DFT results

Formula, Case, Method, Remark, E_ads for reactive adsorption from the gas phase (negative if exothermic) [eV]
CF2 on the 2×1 reconstructed Si(100) surface terminated by one Br per dimer atom, "coverage 0.85 per nm², reacted: its C on 2 Si, inserted into a surface bond, and in the surface 1 Si-Si bond opened", RPBE-D3//r²SCAN+rVV10, not checked against measurements; other products may be lower, -1.02
NF3 on pristine hexagonal wurtzite ZnO(10-10), "coverage 0.75 per nm², reacted: split into NF (on O) and 2 × F (on Zn), 2 F-N bonds opened", RPBE-D3//r²SCAN+rVV10, not checked against measurements; other products may be lower, -2.77